Calculated properties

CuO4Zn3 (P3m1) by MACE-MPA-0 (machine-learned potential) => stiffness matrix element C44 25.58 GPa, Hill-averaged Poisson ratio 0.388, polycrystalline longitudinal sound velocity 5.568 km s⁻¹, polycrystalline shear wave velocity 2.381 km s⁻¹, Θ_D (elastic) 347.4 K
lead metatantalate (Pnma), uniaxial [001] strain of -0.8% by DFT (PBEsol) => V/N 13.3 Å³ per atom
Pb5S5Se2Sn2 (R3m), (10-10)-plane biaxial strain: +1.5% by PET-OMAD-S (machine-learned potential) => ΔE vs. the undeformed cell 2.385 meV/atom, mean in-plane normal stress in the tension-positive convention 0.987 GPa
BaK2Si4 (Ima2), (001)-plane biaxial strain: +1.5% by PW91 => computed E_gap 1.16 eV
Hf3TiO8 (P-4m2) by HSE06 hybrid DFT => computed E_gap 3.79 eV
Cd2SSe (P3m1), P3m1 order with 12% unlike pairs by PET-MAD-S 1.6 (machine-learned potential) => ΔH_f -0.79 eV atom⁻¹
ordered WS0.5Se1.5 (P3m1) by PBE+D3(BJ) => V/N 19.2 Å³ per atom
Ca3HoMn4O12 (Pm) by PBE+U => V/N 11.0 Å³ per atom
O4TiW (Cmmm) by DFT (PBE) => unit-cell edge length a 6.677 Å, b 6.918 Å, cell parameter along the c axis 2.869 Å, ρ 7.412 g/cc, average nearest-neighbour interatomic distance 1.989 Å, shortest O–neighbor distance in the first coordination shell 1.968 Å
cubic perovskite caesium calcium fluoride by r2SCAN meta-GGA => V/N 18.5 Å³ per atom
Au2CuGe3 (P-3m1) by DFT (PBE) => unit-cell edge length a 4.003 Å, cell parameter along the c axis 16.20 Å, ρ 9.977 g/cc, average nearest-neighbour interatomic distance 2.621 Å, shortest Ge–neighbor distance in the first coordination shell 2.575 Å, longest Ge bond length in the first coordination shell 2.741 Å
HgZn3S4 (P3m1), +1.5% biaxial strain in the (0001) plane by DFT (PBE) (remark: doubtful) => mean high-frequency relative permittivity 6.886, direction-averaged n(0) 2.624
BiCu6In (Pmm2) by AM05 (remark: doubtful: it includes the strain energy of another functional's geometry) => ΔH_f 0.12 eV atom⁻¹
HfO6Pb2Zr (Cm), in the Pb2ZrTiO6 lattice by DFT (PBE) => harmonic mean of the directional hole effective masses 0.553 m_e
tetragonal strontium zirconium trioxide (I4/mcm) by vdW-DF => computed E_gap 3.53 eV
S2Se2VW, 2D sheet by DFT (PBEsol) => unit-cell edge length a 3.213 Å, b 5.582 Å, average nearest-neighbour interatomic distance 2.390 Å, thickness d from the bottommost to the topmost atom 3.138 Å, shortest W–neighbor distance in the first coordination shell 2.369 Å, longest W bond length in the first coordination shell 2.517 Å
RuRhAl2 (Fm-3m), on the lattice of RuCoAl2 by MACE-MPA-0 (machine-learned potential) (remark: without LO-TO splitting) => highest phonon wavenumber at q = 0 (without LO–TO splitting) 380 cm⁻¹
AuBiNiSn (P3m1) by PET-OMat-S (machine-learned potential) => ΔH_f -0.13 eV atom⁻¹
AgAu2In (P3m1) by DFT (PBEsol) => ΔH_f 0.00 eV atom⁻¹
AlIn3O6 (R32), R3 order with 38% unlike pairs by DFT (PBE) => CBM effective mass 0.20 m_e
AlCuIr (C2/m), under 8 GPa by PET-MAD-S 1.6 (machine-learned potential) => V/N 12.7 Å³ per atom
C2Mo3N2Nb (Pmm2) by PW91 => average DOS within approximately ±0.2 eV of the Fermi level 0.218 states/eV per atom
Bi2O8SbV (I-4) by PET-OMAD-S (machine-learned potential) => V/N 13.1 Å³ per atom
BrCaCsI2 (Pmmm), (001)-plane biaxial strain: -2% by RPBE => computed E_gap 4.00 eV